According to r2SCAN, cubic Mn2PdS4 (Fd-3m) has a nearest neighbours (Pd–S) of 2.34 Å and a nearest neighbours (Mn–S) of 2.40 Å.
At the r2SCAN level, monoclinic MgAl2GeO6 (C2/c) shows a nearest neighbours (Ge–O) of 1.74 Å, a nearest neighbours (Al–O) of 1.76 Å and a nearest neighbours (Mg–O) of 2.13 Å.
At the r2SCAN level, cubic Cu2PdAl (F-43m) shows a nearest neighbours (Cu–Al) of 2.56 Å, a nearest neighbours (Cu–Cu) of 2.56 Å and a nearest neighbours (Cu–Pd) of 2.56 Å.
According to r2SCAN, Fe2Pt8Al (C2/m) has a nearest neighbours (Fe–Pt) of 2.63 Å and a nearest neighbours (Pt–Al) of 2.66 Å.
According to r2SCAN, hexagonal Ti2TaGaC2 (P63/mmc) has a nearest neighbours (Ti–C) of 2.10 Å, a nearest neighbours (Ta–C) of 2.24 Å and a nearest neighbours (Ti–Ga) of 2.80 Å.
According to r²SCAN+rVV10, tetragonal Ba2SrSbN (P4/mmm) has a nearest neighbours (Sr–N) of 2.61 Å, a nearest neighbours (Ba–N) of 2.73 Å and a nearest neighbours (Ba–Sb) of 3.78 Å.
According to r²SCAN+rVV10, Sn(BF4)I (C2/m) has a nearest neighbours (B–F) of 1.36 Å, a nearest neighbours (Sn–F) of 2.42 Å and a nearest neighbours (Sn–I) of 2.92 Å.
At the r2SCAN level, trigonal SrGaTeO6 (P-31c) shows a nearest neighbours (Te–O) of 1.92 Å, a nearest neighbours (Ga–O) of 1.98 Å and a nearest neighbours (Sr–O) of 2.53 Å.
At the r2SCAN level, Ba2AuSi3 (Fmmm) shows a nearest neighbours (Si–Si) of 2.39 Å, a nearest neighbours (Au–Si) of 2.51 Å, a nearest neighbours (Ba–Si) of 3.44 Å and a nearest neighbours (Ba–Au) of 3.52 Å.
At the r²SCAN+U level, monoclinic BiCuTeO6 (P2/c) shows a nearest neighbours (Cu–O) of 1.87 Å, a nearest neighbours (Te–O) of 1.88 Å and a nearest neighbours (Bi–O) of 2.05 Å.
According to r2SCAN, orthorhombic Zr2Ir2Ga (Immm) has a nearest neighbours (Ir–Ga) of 2.54 Å and a nearest neighbours (Zr–Ir) of 2.76 Å.
According to r2SCAN, tetragonal Sc2MgIr4Al (P4/mmm) has a nearest neighbours (Ir–Al) of 2.68 Å, a nearest neighbours (Sc–Ir) of 2.68 Å and a nearest neighbours (Mg–Ir) of 2.73 Å.
At the r²SCAN+rVV10 level, La5YAs6 (C2/m) shows a nearest neighbours (Y–As) of 2.99 Å and a nearest neighbours (La–As) of 3.06 Å.
At the r2SCAN level, Ba2CdAl7 (P-4m2) shows a nearest neighbours (Al–Al) of 2.70 Å, a nearest neighbours (Cd–Al) of 2.76 Å and a nearest neighbours (Ba–Al) of 3.50 Å.
According to r2SCAN, tetragonal ScMn4Ga8 (I4/mmm) has a nearest neighbours (Mn–Ga) of 2.54 Å and a nearest neighbours (Sc–Ga) of 2.85 Å.
At the r²SCAN+rVV10 level, orthorhombic La2CuSnSe5 (Cmc21) shows a nearest neighbours (Cu–Se) of 2.38 Å, a nearest neighbours (Sn–Se) of 2.73 Å and a nearest neighbours (La–Se) of 3.00 Å.
According to r2SCAN, SrRh2Zn2 (I4/mmm) has a nearest neighbours (Rh–Rh) of 2.49 Å, a nearest neighbours (Rh–Zn) of 2.52 Å and a nearest neighbours (Sr–Rh) of 3.28 Å.
According to r2SCAN, monoclinic K2Na2ThO4 (C2/m) has a nearest neighbours (Th–O) of 2.28 Å, a nearest neighbours (Na–O) of 2.31 Å and a nearest neighbours (K–O) of 2.71 Å.
According to r²SCAN+rVV10, tetragonal RaHAt (P4/nmm) has a nearest neighbours (Ra–H) of 2.81 Å and a nearest neighbours (H–At) of 3.68 Å.
According to r2SCAN, tetragonal NiPt4Zn3 (I4/mmm) has a nearest neighbours (Ni–Pt) of 2.64 Å and a nearest neighbours (Pt–Zn) of 2.64 Å.
According to r2SCAN, rhombohedral La3MnNi8 (R3m) has a nearest neighbours (Ni–Ni) of 2.45 Å, a nearest neighbours (Mn–Ni) of 2.81 Å and a nearest neighbours (La–Ni) of 2.82 Å.
According to r²SCAN+rVV10, triclinic C16H12BrNO2 (P-1) has a nearest neighbours (C–H) of 1.08 Å, a nearest neighbours (C–O) of 1.21 Å, a nearest neighbours (C–C) of 1.35 Å, a nearest neighbours (C–N) of 1.38 Å and a nearest neighbours (C–Br) of 1.85 Å.
At the r2SCAN level, monoclinic Li4YOsO6 (C2) shows a nearest neighbours (Os–O) of 1.97 Å, a nearest neighbours (Li–O) of 1.98 Å and a nearest neighbours (Y–O) of 2.23 Å.
According to r2SCAN, orthorhombic PbYbCuSe3 (Cmcm) has a nearest neighbours (Cu–Se) of 2.44 Å, a nearest neighbours (Yb–Se) of 2.85 Å and a nearest neighbours (Pb–Se) of 3.10 Å.
According to r2SCAN, cubic TiCoRhSn (F-43m) has a nearest neighbours (Co–Sn) of 2.69 Å, a nearest neighbours (Ti–Co) of 2.69 Å and a nearest neighbours (Ti–Rh) of 2.69 Å.
At the r2SCAN level, tetragonal VPt9Al2 (P4/mmm) shows a nearest neighbours (Pt–Al) of 2.73 Å, a nearest neighbours (Pt–Pt) of 2.74 Å and a nearest neighbours (V–Pt) of 2.74 Å.
At the r²SCAN+U level, monoclinic NaCo(CO3)(PO4) (P21) shows a nearest neighbours (C–O) of 1.22 Å, a nearest neighbours (P–O) of 1.52 Å, a nearest neighbours (Co–O) of 1.82 Å and a nearest neighbours (Na–O) of 2.25 Å.
At the r2SCAN level, trigonal TlMnAs3S6 (P31c) shows a nearest neighbours (As–S) of 2.23 Å, a nearest neighbours (Mn–S) of 2.60 Å and a nearest neighbours (Tl–S) of 3.20 Å.
At the r2SCAN level, Nb2Cr (I4/mmm) shows a nearest neighbours (Nb–Cr) of 2.68 Å.
At the r2SCAN level, cubic Ba2AlPaO6 (Fm-3m) shows a nearest neighbours (Al–O) of 1.96 Å, a nearest neighbours (Pa–O) of 2.18 Å and a nearest neighbours (Ba–O) of 2.93 Å.
According to r2SCAN, tetragonal RbNa3SnO4 (I41/a) has a nearest neighbours (Sn–O) of 1.96 Å, a nearest neighbours (Na–O) of 2.21 Å and a nearest neighbours (Rb–O) of 2.96 Å.
At the r2SCAN level, Zr2Mn12P7 (P-6) shows a nearest neighbours (Mn–P) of 2.29 Å and a nearest neighbours (Zr–P) of 2.77 Å.